AlN(10-10), with one OH on each top Al and one H on each top N, etch step *Al + *NH + HCl(g) + H2O(g) → *Al-Cl + *NH-H + H2O(g) (HCl splitting its H-Cl bond over Al and NH, with H2O as the proton's relay), 0.93 nm² cell
functional: HSE06-D3(BJ)//r2SCAN+rVV10
remark: not checked against measurements; other bonds change too; the surface is metastable, as it has a lower form
reaction energy (from the separated reactants to the separated products, at the best site found): 1.18 eV

clean Rh(111) surface, loss peak (mostly the C-H stretch of CH3 bonded to C; the lower in wavenumber of 2 such) in the infrared difference spectrum (after less before, reacting groups only, field normal to the surface, 20 cm-1 line width) of the step Et* + H* → C2H6 (earlier: C2H6 dissociates at a bond to H), lateral cell size 1.0 nm²
functional: r2SCAN+rVV10
remark: such values missed their lab check in r2SCAN+rVV10; the product may have lower forms
harmonic wavenumber: 2760 cm-1